Crystal	Symmetry	Theory	Density [g/cm³]	Energy above competing phases [meV/atom]	Cohesive energy [eV/atom]
SrBe3O4	P-62c	r2SCAN	3.65	-10	6.06
CaBeSbH	P3m1	PBE	4.10	-75	3.21